## Zn7HgSeTe7 [Pm], Bi_Te (site 3 of 7), 1 in every 14 substituted
DFT (PBEsol) results
computed energy of the lowest unoccupied state relative to the highest occupied state: 0.000 eV

## M-type LuTaO4 [C2/c], Bi substituting for Lu, 1 in 4
DFT (r2SCAN) results
substitution energy E_sub: 7.05 eV

## HfBeSi(11-20) surface [P6_3/mmc], 5.5-Å-thick slab
GAM results
surface energy: 2.98 J/m²

## Ga2MnO4 [I-4], V_Mn⁰, simulation box of 35 atoms
r2SCAN+rVV10 results
net spin magnetisation per cell: 18 Bohr magnetons
maximum local spin moment: 4.177 Bohr magnetons

## CuClI(1 0 0) surface [P-1], 12.0-Å-thick slab
hybrid DFT (HSE06) results
remark: doubtful: it includes the strain energy of another functional's geometry
surface energy: 0.32 J/m²

## GaAl5Ag3Pd3La3 [Cm], closely spaced dopants
HISS results
density of states within about 0.4 eV of the Fermi energy: 0.507 states/eV per atom

## NbWMo4 [Cmm2], (100) surface, 9.5 Å film
hybrid DFT (HSE06) results
electron work function: 3.96 eV

## LaCa2Se3 [P-3m1], Se_i⁰, simulation box of 24 atoms
DFT (r2SCAN) results
density of states within about 0.4 eV of the Fermi energy: 0.185 states/eV per atom

## Lu2CaO4 [Cmcm], Ag_Ca, 1 in every 4 substituted
DFT (r2SCAN) results
net spin magnetisation per cell: 1 Bohr magnetons
maximum local spin moment: 0.366 Bohr magnetons

## Cu3Ag, (110)-cut slab, ~8 Å thick ({100} of the parent cubic lattice)
hybrid DFT (HSE06) results
remark: doubtful
density of states within about 0.2 eV of the Fermi energy: 0.288 states/eV per atom

## SnGe7 [C2/m], V_Ge⁰ (site 2 of 5), Ge-rich case, periodic cell with 32 atoms
DFT (r2SCAN) results
formation energy: 2.15 eV

## InCuAu3(1 1 0) surface [P2_1/c], 8.7-Å-thick slab
DFT (r2SCAN) results
remark: doubtful: it includes the strain energy of another functional's geometry
surface energy: 0.88 J/m²

## Hg6Cd9Te2Se13 [Cm], closely spaced dopants
WC results
remark: doubtful: it includes the strain energy of another functional's geometry
binding energy Eb of the defect pair (negative for attraction): -0.061 eV

## Ag2SrLi2P2(10-11) surface [R-3m], 11.0-Å-thick slab
DFT (r2SCAN) results
surface energy: 1.12 J/m²

## TlNa3I4 [Cmmm], Te_I (next to 5 Na and 1 Tl), 12.5% Te doping
hybrid DFT (HSE06) results
computed maximum gap around the Fermi energy: 2.298 eV
computed energy of the lowest unoccupied state relative to the highest occupied state: 0.797 eV
net spin magnetisation per cell: 1 Bohr magnetons
maximum local spin moment: 0.420 Bohr magnetons

## GaRbP(0 1 0) surface [C2/m], 9.9-Å-thick slab
N12-SX results
valence band maximum below the vacuum level: 2.31 eV

## GeS2 [I-42d], Na_Ge, 1 in every 10 substituted
MS-B86bl results
remark: doubtful: it includes the strain energy of another functional's geometry
substitution energy E_sub: 1.50 eV

## Ni2ZrSi2 [I4/mmm], Ta_Zr, 1 in every 5 substituted
DFT (PBEsol) results
substitution energy E_sub: 1.66 eV

## Ru2SrGeAs [I4mm]
r2SCAN+rVV10 results
E_form: -0.67 eV per atom

## Zn4LaMg2(1 0 0) surface [I4/mmm], 6.9-Å-thick slab
optB88-vdW results
remark: doubtful
density of states within about 0.2 eV of the Fermi energy: 0.747 states/eV per atom

## Ag10In3SnSb2 [Pm], neutral Sb vacancy (next to 5 Ag, 2 In and 2 Sn), 32-atom cell, from the pure elements
vdW-DF-cx results
remark: doubtful: it includes the strain energy of another functional's geometry
formation energy: 1.05 eV

## TiNbCSn [P-6m2]
DFT (r2SCAN) results
unit-cell parameter a: 3.178 Å
lattice parameter c: 13.98 Å

## beta-B2O3(0 1 0) surface [Cmc2_1], 4.6-Å-thick slab
GAM results
valence band maximum below the vacuum level: 7.67 eV

## SnCd2Pb4Te7 [Cm], Sb_Pb (site 2 of 4), 1 in every 12 substituted
DFT-LDA results
substitution energy E_sub: 0.74 eV

## RhRuZr4(1 1 0) surface [P4/mmm], 4.6-Å-thick slab
rMS-RPBEl results
electron work function: 3.64 eV

## B2 RuV, Lu_V, 25% Lu doping
DFT (PBEsol) results
remark: doubtful
spin polarization around the Fermi energy: 11.32 %
net spin magnetisation per cell: 0.586 Bohr magnetons
maximum local spin moment: 0.207 Bohr magnetons

## Ga2Ni2LaMg [P-3m1]
DFT (PBEsol) results
remark: without LO-TO splitting
highest phonon wavenumber at q = 0 (without LO–TO splitting): 306 cm⁻¹

## Bi4Y5Te(1 0 0) surface [I4/m], 9.8-Å-thick slab
DFT (r2SCAN) results
surface energy: 0.72 J/m²

## Pt2CoZr(1 0 0) surface [I4/mmm], 3.9-Å-thick slab
r2SCAN+rVV10 results
remark: doubtful
spin polarization around the Fermi energy: -35.89 %

## Co5CuAl6 [Cmmm], neutral Co vacancy (site 2 of 3), 36-atom cell
MS1 results
density of states within about 0.4 eV of the Fermi energy: 0.350 states/eV per atom
spin polarization around the Fermi energy: 19.77 %
net spin magnetisation per cell: 7.878 Bohr magnetons
maximum local spin moment: 0.965 Bohr magnetons

## CuPd2 [I4/mmm]
hybrid DFT (HSE06) results
density of states within about 0.4 eV of the Fermi energy: 0.505 states/eV per atom

## K2PdF3Cl [Amm2], neutral Cl-on-Pd antisite, 28-atom cell
r2SCAN+rVV10 results
net spin magnetisation per cell: 1 Bohr magnetons
maximum local spin moment: 0.176 Bohr magnetons